Computed values

With r²SCAN+rVV10, we obtain for tetragonal YSi2 (001) on a cubic LaCd (100) substrate a separation work of 2.67 J/m², a smallest cross-interface atomic separation of 3.19 Å and a contact potential difference Φ(film) − Φ(substrate) of 1.57 eV. With dielectric-dependent PBE0, we obtain for amorphous LuTbO3 on GaN (remark: a learned potential made the glass; 4f levels left out) a calculated Eg of the dielectric of 5.537 eV. Calculations on a hexagonal CdSe (10-10)/cubic CdS (111)A junction with r²SCAN+rVV10 with HSE06 band edges yield a valence-band edge of the film above that of the substrate of 0.61 eV and a conduction-band edge of the film above that of the substrate of -0.04 eV. With DFT-r2SCAN, we obtain for Ti5Si3(0001)/Si0.5Ge0.5(111) interface with interstitial H (areal density 0.63 × 10¹⁴ cm⁻²) (remark: an idealized interface; this method failed its lab check) an n-SBH shift relative to the undoped interface of 0.00 eV. With r²SCAN+rVV10, we obtain for hexagonal Hf (10-11) on a trigonal Ta2C (01-11) substrate a separation work of 4.90 J/m², a smallest cross-interface atomic separation of 2.29 Å and a contact potential difference Φ(film) − Φ(substrate) of -0.39 eV. With DFT-r2SCAN, we obtain for the Ge (111)/Mo interface an interfacial energy of 1.20 J/m². With r²SCAN+rVV10, we obtain for Pnnm CrB4(001) on Pbca ZnAs(001) a smallest cross-interface atomic separation of 2.13 Å and an interfacial dipole energy of 0.23 eV. With r²SCAN+rVV10 with HSE06 band edges, we obtain for a monoclinic In6S7 (101)/cubic AlP (110) junction a valence-band edge of the film above that of the substrate of 0.82 eV and a conduction-band edge of the film above that of the substrate of -0.74 eV. Calculations on the LaIn0.5Sc0.5O3/LaScO3 heterojunction, strained to SrSn0.75Ti0.25O3 (001) with a dielectric-dependent hybrid with spin–orbit coupling yield a valence-band edge of the first layer above that of the second layer of 0.085 eV, a calculated band gap Eg of the first layer of 6.511 eV and a calculated band gap Eg of the second layer of 6.188 eV. Calculations on tetragonal SrTiN2 (001) on a cubic La2Sn2O7 (100) substrate with r²SCAN+rVV10 yield a smallest cross-interface atomic separation of 2.07 Å. Calculations on a cubic ZnTe (110)/cubic InP (110) junction with r²SCAN+rVV10 yield a valence-band edge of the film above that of the substrate of 0.36 eV. Calculations on Y0.5Bi0.5Ga0.25Lu0.75O3/AgTa0.25Nb0.75O3 on Y0.5Bi0.5Ga0.25Lu0.75O3(001) with a dielectric-dependent hybrid with spin–orbit coupling (remark: this method failed a lab check: barrier for electrons) yield a conduction-band edge of the second layer above that of the first layer of -1.835 eV.